DFT results

Formula, Symmetry, Functional, Remark, Electron band mass [mₑ]
Li2PbGeS3Se, "Cm, #8", LAK, -, 0.43
Ca3Zn3BiP2H3, "R3, #146", r2SCAN, -, 0.43
LiMg2NS, "P4/mmm, #123", r2SCAN, -, 0.23
Al5Bi2AsSe3, "Pmm2, #25", LDA, -, 0.14
HfZrGe2O8, Cm, rev-vdW-DF2, -, 0.61
VNO, P21/c, TASK, -, 2.06
NaCu2PSeS3, "Cm, #8", r2SCAN, -, 1.88
ScAl4Sb5, "I-4, #82", r2SCAN+SOC, doubtful, 0.66
Bi2S2Se, "Immm, #71", LDA, doubtful, 0.16
Ca2ThTe2S2, "Cmmm, #65", PBEsol, -, 0.27
Na2CdTiO4, "I-4, #82", r2SCAN+D3(BJ), -, 0.65
K2Na2MgZn3P4, "Fmm2, #42", r2SCAN, -, 0.19
Na2Li2SrP2, "R-3m, #166", LDA, -, 0.38
LiZn2GaS4, "I-42m, #121", HSE06, -, 0.24
Mg3CdSSeTe2, "Cm, #8", r2SCAN, -, 0.23
BaSrGa4O8, "F-43m, #216", LMBJ, -, 0.41
Na2Mg2AsSb, "P4mm, #99", r2SCAN, -, 0.22
K2SnBr4, "C2/m, #12", r2SCAN, -, 0.64
InSiTe2S, C2, rVV10, doubtful: the gap is so narrow that the bands may be inverted, 0.10
Hg3ZnS4, "R3m, #160", r2SCAN, doubtful: the gap is so narrow that the bands may be inverted, 0.04
Sc3InAl2N6, "P3m1, #156", TASK, -, 0.50
BeZnI3Br, "P1, #1", r2SCAN+D3(BJ), -, 0.83
MgLu2SiO6, "R-3, #148", WC, -, 0.39
In5P4Sb, "I-4, #82", HSE06, -, 0.07